First-principles data

YAuO2 in P63/mmc by PBEsol → wavenumber of the lowest-lying optical phonon at the Brillouin zone centre (negative if imaginary) 23.74 cm⁻¹, average high-frequency dielectric constant 5.696, n_avg (long-wavelength limit, mean over directions) 2.387, ne − no -0.137
Nb2N in Pnnm, no. 58 by HSE06 → calculated energy gap 0.00 eV; vs experimental value: Nb2N (hexagonal, P63/mmc): band gap 0 eV (a metal, no gap)